Within LDA, OsBr₄ (Cmmm) is found to have a calculated HOMO-LUMO energy gap ΔE_HL of 0.000 eV. Within B3LYP, Na₂HgGeS₄ (Fmm2) is found to have a calculated energy band gap of 2.57 eV. The neutral point defect V_La in LaCo (P6₃/mmc) (supercell size: 32 atoms) was studied in PBEsol+DMFT, where its largest long-lived d-shell local moment in the paramagnetic state equals 0.456 μ_B and its largest instantaneous d-shell magnetic moment equals 1.500 μ_B. Within SevenNet-0 (machine-learned potential), Zn₂HgBiI₃ (Pm) is found to have a formation energy from the elements of -0.41 eV atom⁻¹. Sn6TeSe3S4 (P1) was studied in PBEsol, where its mean nearest-neighbour (NN) distance of selenium for a coordination number of 5 equals 2.938 Å. Within LDA, a (110) slab of AgHS (Ama2) (thickness t = 4.3 Å) is found to have a calculated energy band gap of 2.72 eV. SrZnSi (P-6m2) was studied in optPBE-vdW, where its electronic DOS in a window of about ±0.4 eV centered on the Fermi energy equals 0.360 states/eV per atom. A (101) slab of Ag₃Cu (P4/nmm) (thickness t = 8.4 Å) was studied in r2SCAN, where its electronic DOS in a window of about ±0.2 eV centered on the Fermi energy equals 0.348 states/eV per atom. The neutral point defect Zn_Se (site 3 of 3) in Y₆ZnSe₅ (C2/m) (supercell size: 36 atoms) was studied in r2SCAN, where its average outward displacement of the defect's nearest neighbors equals -0.052 Å and its largest displacement of a host atom equals 0.092 Å. Pb₄STe₂Se (C2/m) was studied in LDA (remark: doubtful: it includes the strain energy of another functional's geometry), where its energy of mixing ΔE_mix (reference states: Pb₄SSe₃ and Pb₄STe₃, both in space group R-3m) equals 2.479 meV/atom. Au₂Sb (P6₃/mmc) was studied in HSE06, where its electronic DOS in a window of about ±0.4 eV centered on the Fermi energy equals 0.324 states/eV per atom. Within r2SCAN, As substituting for Si (next to 3 Co, 5 Hf and 1 Si) in Hf3CoSi3 (C2/m) (1 in 18) is found to have an electronic DOS in a window of about ±0.4 eV centered on the Fermi energy of 0.470 states/eV per atom. In₅As₃Sb₂ (C2/m) was studied in MACE-MPA-0 (machine-learned potential), where its incompressibility equals 53 GPa. Within r2SCAN, the point defect Cu_Cd (site 2 of 3) in Cd₃ZnSe₂Te₂ (Pm) (substituted fraction x = 1/12) is found to have a calculated widest gap in the density of states around E_F of 0.972 eV and a calculated HOMO-LUMO energy gap ΔE_HL of 0.000 eV. Hf₃ZrMn₂ (P4/mmm) was studied in r2SCAN, where its electronic DOS in a window of about ±0.4 eV centered on the Fermi energy equals 1.222 states/eV per atom. Within HISS, Sc₂CrF₈ (C2/m) is found to have a magnetic moment per atom of 0.36 μ_B/atom. Within TASK, the point defect Sr_La in CsRbLa₂O₄ (P-6m2) (substituted fraction x = 1/8) is found to have a M_tot per cell of 1.03 μ_B and a maximum spin magnetic moment on a single atom of 0.128 μ_B. Within PBEsol, a (100) slab of Cr₂MnZnF₈ (C2/m) (thickness t = 6.8 Å) (remark: not the ground state) is found to have a work function Φ of 3.34 eV. A sheet of MnTe2S6 (C2/m) (1 layer) was studied in r2SCAN, where its conduction band minimum below the vacuum level equals 5.58 eV. A (110) slab of ZrPt₈ (I4/mmm) (thickness t = 11.9 Å) was studied in HSE06, where its calculated energy band gap equals 0.00 eV. Within HSE06, the point defect Ta_Nb (site 2 of 2) in Ca₂Nb₃O₈ (C2/m) (substituted fraction x = 1/6) (remark: doubtful: it includes the strain energy of another functional's geometry) is found to have a substitutional energy of -0.83 eV. CoAg₂Cu₃ (P-3m1) was studied in PBEsol+DMFT, where its largest long-lived d-shell local moment in the paramagnetic state equals 1.219 μ_B, its largest instantaneous d-shell magnetic moment equals 1.731 μ_B and its quasiparticle mass enhancement 1/Z equals 3.269. Within LDA, Ge₃Si₂C (I-4m2) is found to have an incompressibility of 107 GPa. The (11-20) surface of V4C3 (R-3m) (7.2 Å film) was studied in PBEsol, where its electronic DOS in a window of about ±0.2 eV centered on the Fermi energy equals 0.724 states/eV per atom.